GaN [P63mc], wurtzite structure, in shear on (0001) along [2-1-10], other stresses relaxed / r2SCAN / bond distance r_Ga–N (bond with the largest elongation, shear strain 17.5%): 1.991 Å / bond distance r_Ga–N (bond with the largest elongation, shear strain 21%): 2.000 Å / bond distance r_Ga–N (bond with the largest elongation, shear strain 24.5%): 2.013 Å / bond distance r_Ga–N (bond with the largest elongation, shear strain 28%): 2.023 Å / bond distance r_Ga–N (bond with the largest elongation, shear strain 31.5%): 2.035 Å / bond distance r_Ga–N (bond with the largest elongation, shear strain 35%): 2.045 Å